Simulation summary

At the r²SCAN+rVV10 level, S adsorbed on free-standing monolayer 1T-ZrS2 (remark: not checked against measurements) shows an E_f^0 referenced to α-sulfur of 0.72 eV, an E_form of the neutral defect, Zr-rich of 3.32 eV and an E_form of the neutral defect, S-rich of 0.72 eV. At the rev-vdW-DF2 level, MoCl5 on Si-precovered Mo(110) (10.7 Si/nm²) (supercell area of 1.12 nm²) (remark: this method missed its lab check on clean surfaces; an adsorbed state may be short-lived; it may split as it lands) shows an energy of adsorption (negative = exothermic) of -2.59 eV and an E_ads − E_ads(clean surface), positive if weaker of 3.74 eV. According to B3LYP-D4/C-PCM, the second intermediate in the aqueous cleavage of the Si-N bond of Si(OH)2-NH in the ring Si(OH)2NH(SiH2NH)2 (a cluster model of silicon nitride) by water (helped by H3PO4) (3 further explicit waters, etchant at 1 mol/L, associative path; at this point: adduct) has a d(Si–N) for the bond to the leaving group of 1.737 angstrom. According to LAK on r²SCAN geometries, an O atom (bonded to 1 In and 2 Ga; 2.59 Å from the defect) at an O vacancy holding one H (charge -1; as H on metal; the missing O was bonded to 3 In and 1 Ga; nearest metals Ga at 2.0 Å, In at 2.3 Å, In at 2.3 Å, In at 2.8 Å and Zn at 3.5 Å) in amorphous phase of In-Ga-Zn-O with 3:2:1 cation stoichiometry (remark: such values missed their lab check; a learned potential made the glass; it may ionize in a larger cell; metals trap two of the electrons, and in HSE06 such forms are almost never as stable as charge +1; includes a lasting rearrangement of the glass; the sign means little, as η is near 1) has a C_Q (e²qQ/h) of ¹⁷O of -4.29 MHz. According to scalar-relativistic r²SCAN, a pair of neutral N and Nb atoms in vacuum (lowest-energy state found, ratio of the interatomic potential to the unscreened nuclear repulsion) (remark: not checked against measurements) has a V(r)/[Z₁Z₂e²/(4πε₀r)] at a separation of 1 Å of 0.00794, a V(r)/[Z₁Z₂e²/(4πε₀r)] at a separation of 1.1 Å of 0.00422, a V(r)/[Z₁Z₂e²/(4πε₀r)] at a separation of 1.2 Å of 0.00169, a V(r)/[Z₁Z₂e²/(4πε₀r)] at a separation of 1.3 Å of -2.24e-05, a V(r)/[Z₁Z₂e²/(4πε₀r)] at a separation of 1.4 Å of -0.00117 and a V(r)/[Z₁Z₂e²/(4πε₀r)] at a separation of 1.5 Å of -0.00188. According to ωB97M-V//ωB97X-D3(BJ), loss of F⁺ from gas-phase WF5(OH)⁺ leaving neutral WF4(OH) (remark: not checked against measurements) has an E_diss at 0 K of 10.20 eV. According to r²SCAN+rVV10, Ge-doped polar orthorhombic Hf0.5Zr0.5O2 (Pca2₁) with Ge on 3.12% of cation sites (no applied stress, Zr16Hf15GeO64 quasirandom supercell (one configuration), homogeneous reversal via polar-spacer layer interchange) (remark: not checked against measurements) has an energy difference between the reversed and initial states at fixed dopant positions of 0.2 meV per formula unit and a half the switched polarization along c of 49.7 μC cm⁻². At the r²SCAN+rVV10 level, a C atom (in C6H19AlN3; bonded to 3 H and N; C-N 1.48 Å; one of 2 alike) of reacted Al(NMe2)3 (turned into C6H19AlN3 (with H from the slab, on Si)) on H-terminated Si(100)-(2×1) (one H per dimer atom) (areal coverage of 0.85 per square nanometer) (remark: other products may be lower) shows a r(C-H) of 1.09 angstrom and a height relative to the topmost heavy atom of the surface before adsorption of 2.4 angstrom. At the r²SCAN+rVV10 level, atomic O adsorbed on diamond(111), with one H on each top C atom (coverage 1.14 per nm²) (remark: not checked against measurements; the gap nearly closes, so it's sensitive to the cell and method; at best metastable, as a reacted form is lower in r2SCAN+rVV10) shows an adsorption energy, defined as E(adsorbate/surface) − E(surface) − E(free adsorbate) of -0.42 eV and an adsorption energy with respect to 1/2 O2(g) of 2.42 eV. At the r²SCAN+rVV10//rev-vdW-DF2 level, the elementary step CH2OH* + * → CH2* + OH* on Ni(111) (remark: the same calculation in rev-vdW-DF2 missed its lab check) shows an Ea from the adsorbed reactant of 0.69 eV. At the r²SCAN+rVV10//rev-vdW-DF2 level, Co(iPr-amd)2 adsorbed on Co/Si-terminated CoSi2(110) (iPr-amd: N,N'-diisopropylacetamidinate) (remark: the same calculation in rev-vdW-DF2 missed its lab check; may be bound too weakly, as this method favours another spin) shows an energy of adsorption (negative = exothermic) of -2.38 eV and a formation energy taking Co(s), CH4(g), NH3(g) and H2(g) as the reference states of 14.19 eV. According to optB88-vdW//rev-vdW-DF2, NH3 adsorbed on Rh(211) (supercell area of 1.07 nm²) has a coverage-averaged adsorption energy at 0.9/nm², per adsorbate, negative when stable of -1.20 eV, a coverage-averaged adsorption energy at 3.7/nm², per adsorbate, negative when stable of -1.02 eV, a coverage-averaged adsorption energy at 5.6/nm², per adsorbate, negative when stable of -0.85 eV and a coverage-averaged adsorption energy at 7.5/nm², per adsorbate, negative when stable of -0.71 eV. At the ωB97X-D3(BJ) level, gaseous InFBr⁻ (singlet, anion of: bromofluoroindium) shows an In–F separation of 2.065 angstrom, an In–Br separation of 2.713 angstrom and a bromine–indium–fluorine angle of 97 deg. At the r²SCAN on r²SCAN+rVV10 geometries level, a surface Ge atom (bonded to 3 Ge, and to Mo of the adsorbate; 0.5 Å below the adsorbate-free surface's top heavy atom) beside the adsorbed product of the step MoO2Cl2 → MoO2Cl* + Cl* on clean Ge(100)-p(2×2) with buckled dimers (areal coverage of 0.78 per square nanometer) (remark: the product may have lower forms) shows a ground-state partial charge on Ge from Bader analysis of -0.08 e and a q_Bader(Ge) with the core hole (hole charge included) of -0.40 e. At the harmonic transition-state theory on RPBE//rev-vdW-DF2 level, the reaction Mo(C6H6)(NH2)* → Mo(NH2)* + C6H6* on Mo/N-terminated β-Mo2N(001) (remark: DFT didn't follow the whole path) shows a log10 k_fwd (s⁻¹) at 200 °C of 3.2, a log10 k_fwd (s⁻¹) at 300 °C of 4.9, a log10 k_fwd (s⁻¹) at 400 °C of 6.1 and a lg(k_rev/s⁻¹) at 300 °C, site-normalised, unit coverages of 6.5. At the r²SCAN+rVV10 level, a freestanding HfO2 membrane with (010) faces and 6 cation layers, derived from the polar oIII polymorph (Pca2_1) (polar direction c, strained -3% along both in-plane directions, no surface passivation) (remark: not checked against measurements) shows an average bond length of 2-fold coordinated surface O of 2.01 angstrom, a ⟨q_Bader⟩ of surface O_2c of -1.27 e, an average bond length of 3-fold coordinated surface O of 2.07 angstrom, a ⟨q_Bader⟩ of surface O_3c of -1.30 e, an average bond length of 4-fold coordinated surface O of 2.18 angstrom and a ⟨q_Bader⟩ of surface O_4c of -1.33 e. At the RPBE level, substitutional N (N_Al) in the off-centre configuration in ZrAl in Cmcm, no. 63 (remark: not checked against measurements; may depend on the cell's size) shows a formation energy relative to the most stable N site in the extreme Zr-rich limit, where a native defect has zero formation energy of 0.92 eV, a formation energy relative to the most stable N site in the extreme Al-rich limit, where a native defect has zero formation energy of 2.10 eV and a formation energy above that of the most favorable N site, for chemical potentials at the middle of their allowed range of 1.51 eV. According to DFT-r2SCAN, wurtzite GaN with 2.08% Zn on the cation sublattice and 2.08% O on the anion sublattice (zero pressure, single Ga47ZnN47O SQS realization, lowest switching path found with all atoms free to move independently, 48 f.u.) (remark: not checked against measurements) has a polarization switching barrier of 113.3 meV per formula unit. According to scalar-relativistic ωB97M-V, a pair of neutral Si and Tc atoms in vacuum (energies in the center-of-mass system, classical scattering by the repulsive branch of the lowest state identified) (remark: not checked against measurements) has a MTCS at 100 eV of 3.67 Å², a MTCS at 300 eV of 2.24 Å², a MTCS at 1000 eV of 1.11 Å² and a MTCS at 3000 eV of 0.532 Å². At the LAK on r²SCAN geometries level, an O atom (bonded to 2 In and 2 Ga; 3.54 Å from the defect) at an O vacancy holding one H (charge -1; as H on metal; the missing O was bonded to 3 In and 1 Ga; nearest metals In at 2.1 Å, Ga at 2.2 Å, In at 2.5 Å, In at 2.7 Å and In at 3.7 Å) in amorphous In-Ga oxide (In:Ga = 3:1) (remark: such values missed their lab check; a learned potential made the glass; it may ionize in a larger cell; metals trap two of the electrons, and in HSE06 such forms are almost never as stable as charge +1; the sign means little, as η is near 1) shows a C_Q (e²qQ/h) of ¹⁷O of -1.58 MHz. At the r²SCAN on HSE06 geometries level, Ge_{Si}–O_{N} in β-silicon nitride (charge 0, spin 1/2, on the N site with 3 Si at a mean 1.73 Å, about Cs symmetry, nucleus: N with 2 Si at 1.72 Å and 1 Ge at 1.86 Å, 1.86 Å from the atom with the most spin, mean of 2 alike) (remark: this charge is never the stable one; in a test radical the isotropic part was over 25% off the all-electron value) shows an a_iso(¹⁴N) of 15.8 MHz and a ¹⁴N anisotropic hyperfine constant b (A∥ = a + 2b) of 4.61 MHz. At the rev-vdW-DF2 level, Ge in place of one Si atom in the top plane of the Mo/Si-terminated tetragonal MoSi2(110) surface (remark: this method missed its lab check on pure metals) shows a Ge-for-Si substitution energy vs. solid germanium and silicon of 0.25 eV and an energy of segregation from the corresponding site 4.5 Å deep to this site (negative if favorable) of -0.38 eV. According to transition-state theory on r²SCAN+rVV10, the reaction O-H* + MoO2Cl2 → O-MoO2Cl* + HCl at a full inhibitor layer of hexanethiol (bound by HexSH + OH* → C6H13S* + H2O; 4.5 per nm²) on amorphous Al2O3 with 7.2×10¹⁴ OH/cm² (A = 1.11 nm², P = 10 Pa) (remark: not checked against measurements; one patch of a glass that a learned potential made; the slab has a lower form; with estimated vibrations) has a log10 of the net rate per site in s⁻¹ at 250 °C, ignoring competing reactions of -11.0, a log10 of the net rate per site in s⁻¹ at 400 °C, ignoring competing reactions of -8.6 and a log10 of the net rate per site in s⁻¹ at 550 °C, ignoring competing reactions of -7.1. At the ωB97X-D3(BJ) level, the [Si(CH3)3(OCH3)···cyclo-(OSiH2OSiH2OSiH2OSiH2)]‡ transition state on the gas-phase pathway to Si(CH3)3(OSiH2OSiH2OSiH2OSiH2OCH3) (singlet path; second reactant: a molecular model of a siloxane ring of four Si; surface modeled: silica) shows a Si-O distance (shorter breaking bond) of 1.90 Å, a Si-O Mayer bond order (shorter breaking bond) of 0.60, a Si-O distance (longer breaking bond) of 1.96 Å, a Si-O Mayer bond order (longer breaking bond) of 0.50, a Si-O distance (shorter forming bond) of 1.76 Å and a Si-O Mayer bond order (shorter forming bond) of 0.77.